Computed values

Crystal, System, Theory, Remark, Barrier height ΔE‡ referenced to the adsorbed reactant state [eV], Relative energy of the TS (separated reactants = 0) [eV], Reverse activation energy relative to the adsorbed products [eV]
α-cristobalite SiO₂(101) at a hydroxyl coverage of 4.9 nm⁻² (one OH per silanol Si), "reaction O-B(NMe2)2* + H2O → O-B(NMe2)(OH)* + HNMe2 (co-reactant's ligand exchange; following O-H* + B(NMe2)3 → O-B(NMe2)2* + HNMe2; the grafted B is bonded to one O of the surface), 1.63 nm² cell", RPBE//r2SCAN+rVV10, r2SCAN+rVV10 missed its lab check on barriers; a lower path may exist, 0.90, 0.44, 1.10